Calculations on Rb3Gd(BO3)2 (P-3m1) with r2SCAN meta-GGA yield a hole eff. mass (ab plane) of 1.7 mₑ.
Calculations on YbAgBi (P63mc) with r2SCAN+rVV10 yield a bulk elastic modulus of 57 GPa.